First-principles data

At the r2SCAN meta-GGA level, BiCO₃F (P6̄2m) shows an isotropic average of the electronic dielectric tensor of 4.17.
At the r2SCAN+rVV10 level, Cd₃HgTe₄ (P4̄m2) (300 K) shows a phonon thermal conductivity along the a axis of 1.1 W/(m K), a b-axis lattice thermal conductivity of 1.1 W/(m K) and a κL along c of 0.84 W/(m K).
At the r2SCAN+rVV10 level, C18H20MnN4O8 (P-1) shows a high-frequency edge of the phonon DOS of 3435 1/cm, a highest zone-center longitudinal optical phonon frequency of 3435 1/cm, a phonon band center of 1097 1/cm, a Debye temp. (from avg. phonon frequency) of 2104 K, a maximum phonon gap of 768 1/cm and a ZPE of 204.0 meV/atom.
According to r2SCAN meta-GGA, Hf₂K₂O₅ (Pnna) (300 K) has a phonon thermal conductivity along the a axis of 1.9 W/(m K), a b-axis lattice thermal conductivity of 1.9 W/(m K) and a κL along c of 1.6 W/(m K).
According to r2SCAN meta-GGA, Al₃Na₄Ge₃O₁₂Cl sodalite (300 K) has a lattice thermal conductivity of 5.3 W/(m K), a phonon thermal conductivity of the isotopically pure crystal of 5.3 W/(m K), a polycrystalline lattice thermal conductivity (100 nm grain size) of 2.8 W/(m K), a lattice contribution to the thermal diffusivity of 2.8 mm²/s, a CV of 1.89 MJ/(m³ K) and a heat-capacity-weighted phonon–phonon linewidth in per cent of frequency of 2.2.
At the HSE06 with spin–orbit coupling level, electrons in Ba3Si2B6O16 (P-1) shows a Seebeck coefficient at 600 K and a carrier concentration of 1e+18 cm⁻³ of -516 uV/K, a Seebeck coefficient at 600 K and a carrier concentration of 1e+19 cm⁻³ of -320 uV/K, a Seebeck coefficient at 600 K and a carrier concentration of 1e+20 cm⁻³ of -141 uV/K and a Seebeck coefficient at 600 K and a carrier concentration of 1e+21 cm⁻³ of -41 uV/K.
According to r2SCAN meta-GGA, Na6ZnS4 (P63mc) (remark: without LO-TO splitting) has a highest Γ-point phonon frequency of 310 1/cm.
At the r2SCAN meta-GGA level, Sr₆BP₅O₂₀ (I4̄c2) shows a Sr root mean square displacement (1D RMSD) at 298 K of 0.095 Å, a B root mean square displacement (1D RMSD) at 298 K of 0.080 Å, a P root mean square displacement (1D RMSD) at 298 K of 0.081 Å and an O root mean square displacement (1D RMSD) at 298 K of 0.114 Å.
At the r2SCAN meta-GGA level, NbLu₃O₇ (P1̄) (remark: without LO-TO splitting) shows a highest Γ-point phonon frequency of 878 1/cm.
According to r2SCAN meta-GGA, UPr₃O₆Cl₃ (P6₃/m) (300 K) has a lattice thermal conductivity of 1.7 W/(m K), a phonon thermal conductivity of the isotopically pure crystal of 1.7 W/(m K), a polycrystalline lattice thermal conductivity (100 nm grain size) of 1.4 W/(m K), a lattice contribution to the thermal diffusivity of 0.80 mm²/s, a CV of 2.12 MJ/(m³ K) and a heat-capacity-weighted phonon–phonon linewidth in per cent of frequency of 3.1.
At the r2SCAN meta-GGA level, TlBiP2S6 (P21) shows an electronic dielectric constant of 6.58, an ionic dielectric constant ε_ion of 14.8, a n of 2.57, a birefringence δ of 0.073, a reflectivity below the band gap of 0.193 and an electronic contribution to the polarizability of 38.8 Å³ per formula unit.
According to r2SCAN+U, charge-disproportionated calcium ferrate(IV) has a net spin moment of 0.8 μB/atom.
According to r2SCAN+rVV10 and r2SCAN, AuPS₂ (Pm) has a maximum longitudinal piezoelectric stress coefficient of 0.26 C m⁻², a maximum d33 over all directions of 28.0 pC/N, a highest shear-mode piezoelectric charge coefficient of 71.7 pC/N, a magnitude of dh of 3.1 pC/N, a longitudinal piezoelectric g constant maximised over direction of 263 mV m/N and a square of the maximum thickness-mode electromechanical coupling factor of 1.4 %.
According to HSE06 with spin–orbit coupling, electrons in Ru₂SeS₃ (P2₁) has a highest power factor normalised by the relaxation time at 300 K of 2.5 ×10¹⁰ W/(m K² s), a highest power factor normalised by the relaxation time at 600 K of 6.8 ×10¹⁰ W/(m K² s) and a highest power factor normalised by the relaxation time at 900 K of 12 ×10¹⁰ W/(m K² s).
According to r2SCAN meta-GGA, Zr₂MgN (R3̄m) has a Mg root mean square displacement (1D RMSD) at 0 K of 0.061 Å, a Zr root mean square displacement (1D RMSD) at 0 K of 0.035 Å and a N root mean square displacement (1D RMSD) at 0 K of 0.054 Å.
According to r2SCAN meta-GGA, Ti4ON3 (Pm-3m) (at 300 K) (remark: metallic, and in good metals electrons carry most of the heat; the lattice part leaves out scattering by electrons, so may be too high) has an electronic contribution to the thermal conductivity at 300 K (Wiedemann–Franz law) of 26 W/(m K), a lattice thermal conductivity of 57 W/(m K), a phonon thermal conductivity of the isotopically pure crystal of 65 W/(m K), a polycrystalline lattice thermal conductivity (100 nm grain size) of 22 W/(m K), a lattice contribution to the thermal diffusivity of 17 mm²/s, a CV of 3.31 MJ/(m³ K) and a heat-capacity-weighted phonon–phonon linewidth in per cent of frequency of 0.94.